Simulation summary

an As vacancy with added F near the interface of Al2O3 on cation-terminated In0.5Ga0.5As(001), 7.9 Å into the In0.5Ga0.5As from interface 1, the upper cation-terminated (001) face of In0.5Ga0.5As against Al2O3 / HSE06 (remark: one site in one model; this method missed its lab check) / (+2/0) charge transition level above the VBM of In$_{0.5}$Ga$_{0.5}$As: 0.28 eV